Calculated properties

SiO2 (P1), +2% biaxial strain in the (001) plane
functional: PBEsol
cell parameter a: 5.037 Å
b-axis length: 7.252 Å
length of lattice vector c: 7.009 Å
density: 1.890 g/cm3
mean distance to the closest neighbouring atom: 1.625 Å
shortest bond length from O to its first coordination sphere: 1.612 Å
experiment: unstrained SiO2 (α-tridymite, triclinic (pseudo-orthorhombic), P1): density = 2.281 g/cm³

WMoO5 (Amm2), +3.6% biaxial strain in the (001) plane, other dimensions held
functional: revTPSS
computed band gap E_g: 0.00 eV

Ga3P2As (P3m1, #156)
functional: PBEsol
remark: doubtful
mean electronic dielectric constant ε_∞: 11.65

AlCl3, free-standing 2D crystal
functional: HSE06@PBE
ionization energy: 8.91 eV

Ga3PAs2 (P3m1)
functional: PBE
transverse elastic wave velocity in the polycrystal: 3.044 km s⁻¹
Debye temperature from elastic wave velocities: 354.2 K

theta-TaN
functional: SevenNet-l3i5 (machine-learned potential)
remark: without LO-TO splitting
highest optical phonon frequency at Γ: 503 cm^-1

SnHfS3Se (P3m1, #156)
functional: rVV10
cell volume per atom: 24.1 Å³ per atom

Na4H3F (Pm-3m), +1% uniaxial strain along [110]
functional: PET-OMat-S (machine-learned potential)
cell volume per atom: 13.8 Å³ per atom